DFT results

* Mg5IrPd4 [P4/mmm], Pt substituting for Ir, 1 in 4: SOGGA (remark: doubtful: it includes the strain energy of another functional's geometry) substitution energy E_sub -1.26 eV